Computed values

formula & symmetry & theory & elastic constant C13 [GPa] & elastic constant C33 [GPa] & elastic constant C44 [GPa] & Voigt-Reuss-Hill Poisson ratio ν_VRH & speed of sound (longitudinal, polycrystalline) [km s⁻¹] & aggregate shear-wave velocity VS [km s⁻¹] \\
\hline
KAlSbH & R3m & vdW-DF3-opt1 & 10.63 & 45.47 & 11.54 & 0.258 & 4.076 & 2.328 \\
Ba4SSe3 & R-3m & GGA-PBEsol & 31.00 & 63.04 & 32.43 & 0.263 & 3.837 & 2.176 \\
RbIBr2 & R-3m & PBEsol+D4 & 6.51 & 25.72 & 6.67 & 0.316 & 2.141 & 1.109 \\
LiZnSH & R-3m & GGA-PBEsol & 24.34 & 48.42 & 22.87 & 0.259 & 4.900 & 2.794 \\